First-principles data

| compound | symmetry | case | functional | result |
|---|---|---|---|---|
| V3Mo4 | I4/mmm | - | MS-PBEl | density of electronic states g(E) within roughly 0.2 eV on either side of the Fermi level 0.601 states/eV per atom |
| rocksalt InTe | - | +2.4% uniaxial deformation along [111] | AM05 | density of electronic states g(E) within roughly 0.2 eV on either side of the Fermi level 0.480 states/eV per atom; average electron speed at the Fermi level 9.611 10⁵ m/s; energy relative to the unstrained structure 2.606 meV/atom; uniaxial stress (tension positive) 1.028 GPa |